DFT results

We ran r2SCANh on Zn8Ge8MoTe7O48 (P312) and found that its total magnetic moment per atom is 0.00 Bohr magnetons per atom.
We ran the study of a defect (r2SCAN, against HSE06's band edges) on the P$_{i}$ defect in Ag$_3$NSeO$_3$ (R3c) and found that its formation energy of the defect with the Fermi level at mid-gap, under growth conditions that favour it is 3.49 eV and its interstitial formation energy at mid-gap (elemental reference) is -2.87 eV.
We ran DFT-r2SCAN on the (110) face of Nb$_3$Cu$_2$ (I4/mmm) and found that its vacuum work function is 4.56 eV.
When Al$_2$MoO$_6$ (P4$_2$/mnm) is calculated with DFT-r2SCAN, the formation energy from the elements is -2.71 eV atom⁻¹.
When the (111) face of Cu$_3$Cd$_2$O$_5$ (Cmmm) is calculated with DFT-r2SCAN (remark: may be polar), the E$_{surf}$ is 0.87 J/m^2.
When ScNi3Si2 (C2/m) is calculated with DFT-r2SCAN, the density ρ is 5.90 g/cm^3, the energy above the lowest-energy combination of other phases is 7 meV atom⁻¹, the atomization energy per atom is 5.31 eV atom⁻¹ and the DOS at E$_F$ is 0.50 per eV per atom.
When Sc3CuGa2 (P-3m1) is calculated with DFT-r2SCAN, the volume per atom is 18.2 Å³ per atom.
When Mg2WMoO6 (P1) is calculated with r2SCAN+U, the total magnetic moment per atom is 0.00 Bohr magnetons per atom.
When Sb2Se2S (R-3m) is calculated with rev-vdW-DF2, the formation energy from the elements is -0.28 eV atom⁻¹.
We ran DFT-r2SCAN on ordered Mg0.9375Zn0.0625B9N (R3m, no. 160) and found that its total magnetic moment per atom is 0.00 Bohr magnetons per atom.
When the (112) surface of MnNi5P (P4/mmm) is calculated with DFT-r2SCAN, the vacuum work function is 4.81 eV.
When BiZnO$_3$ (R3) is calculated with r2SCAN+rVV10, the formation energy from the elements is -1.26 eV atom⁻¹.